Simulation summary

Compound  Space group  Functional  Result
Ca2AlSiI  R3m  r2SCAN+rVV10, for the best-conducting or the mean polarisation  photon energy at which transitions between bands give an ε2 of 1 for the best-conducting or the mean polarisation 0.68 eV
cubic OsTa<sub>2</sub>Tc  Fm-3m, #225  DFT (r2SCAN)  resistivity at 300 K of a square wire 8 nm wide in r2SCAN 43.7 μΩ cm